DFT results

Nb3Ti (P4/mmm) | DFT (r2SCAN) | density of states at the Fermi level: 1.47 per eV per atom
Ga9Fe2Sr (P6/mmm) | DFT (r2SCAN) | density of states at the Fermi level: 0.13 per eV per atom
MnCu6Al (P-6m2) | DFT (r2SCAN) | density of states at the Fermi level: 0.30 per eV per atom
Cu3Sb2 (Ibam) | DFT (r2SCAN) | density of states at the Fermi level: 0.40 per eV per atom
Ga3CuIr4La2 (P-4m2) | DFT (r2SCAN) | density of states at the Fermi level: 0.41 per eV per atom
BaMgAu2Ga2 (P-3m1) | DFT (r2SCAN) | density of states at the Fermi level: 0.37 per eV per atom
AlZr2Mg (P4/mmm) | DFT (r2SCAN) | density of states at the Fermi level: 0.89 per eV per atom
Pt3Pd3Fe2 (Pmmm) | DFT (r2SCAN) | density of states at the Fermi level: 0.62 per eV per atom
IrAg2Zn5 (I4/mmm) | DFT (r2SCAN) | density of states at the Fermi level: 0.26 per eV per atom
Sc6Ru5As (Immm) | DFT (r2SCAN) | density of states at the Fermi level: 0.32 per eV per atom
Pd2Au (I4/mmm) | DFT (r2SCAN) | density of states at the Fermi level: 1.20 per eV per atom
Au6HfMg (C2/m) | DFT (r2SCAN) | density of states at the Fermi level: 0.32 per eV per atom